With r2SCAN+rVV10, we obtain for a free-standing (110) film of 8 cation layers cut from cubic (fluorite, Fm-3m) CeO2 (with 1 NH3 taken up on each face per 42 Å² cell) (remark: not checked against measurements) a layer-resolved ECoN averaged over both slab faces, cation layer 1 from the surface of 6.0, a layer-resolved ECoN averaged over both slab faces, cation layer 2 from the surface of 7.9, a layer-resolved ECoN averaged over both slab faces, cation layer 3 from the surface of 8.0 and a layer-resolved ECoN averaged over both slab faces, cation layer 4 from the surface of 8.0.
Calculations on the reaction HBr* → Br* + H* on Si-terminated NbSi2(10-12) with rev-vdW-DF2 (remark: not checked against measurements) yield a reaction energy with each species adsorbed separately of -1.76 eV.
With scalar-relativistic PBE0, we obtain for a single gas-phase pair of neutral B and Mn atoms (lowest electronic state found, classical scattering by the repulsive part of the potential, by centre-of-mass energy) (remark: not checked against measurements) a σm at 100 eV of 1.76 Å², a σm at 300 eV of 0.993 Å², a σm at 1000 eV of 0.428 Å² and a σm at 3000 eV of 0.171 Å².
With HSE06 on r2SCAN geometries, we obtain for an O atom (bonded to 3 Ga; 3.67 Å from the defect) at an O vacancy holding one H (charge +1; as H on metal; the missing O was bonded to 3 Ga; nearest metals Ga at 1.7 Å, Ga at 2.0 Å, Ga at 2.0 Å, Ga at 2.9 Å and Ga at 3.1 Å) in amorphous Ga2O3 (remark: such values missed their lab check; a learned potential made the glass; the sign means little, as η is near 1) a ¹⁷O C_Q of -2.88 MHz.
Calculations on a lone molybdenum atom on ruthenium (0001) carrying 25% of a monolayer of nitrogen with RPBE (remark: not checked against measurements; the added element's arrangement is assumed) yield a lowest hopping diffusion barrier of 0.713 eV.
With ωB97M-V//ωB97X-D3(BJ), we obtain for the gas-phase dissociation RuCpCl⁻ → RuCl⁻ + Cp (remark: not checked against measurements; a ground state's spin is unsure) an E_diss at 0 K of 3.86 eV.
Calculations on Sb on Zr's site in monoclinic ZrO2 [P21/c] (charge +1, atom: O with 3 Zr at 2.10 to 2.18 Å and 1 Sb at 2.62 Å, 2.6 Å from the defect) with r2SCAN ΔSCF (remark: such values missed their lab check) yield an O 1s binding energy shift with respect to the corresponding site in the pristine bulk of -0.29 eV, an O 1s core-level shift with respect to the site-averaged pristine bulk value of -0.07 eV, an O 1s BE shift due to initial-state effects, relative to the same lattice site in the pristine bulk of -0.25 eV and a ΔEB(O 1s) due to final-state effects (vs. the same site in the pristine host) of -0.04 eV.
Calculations on the Pd-Bi compound PdBi [P21/c, No. 14] (r2SCAN structure, axes a < c < b) with LAK + Boltzmann transport with a constant mean free path (remark: the same calculation in r2SCAN missed its lab check) yield an orientationally averaged weak-field ordinary Hall coefficient at 295 K of 0.398 ×10⁻¹⁰ m³/C.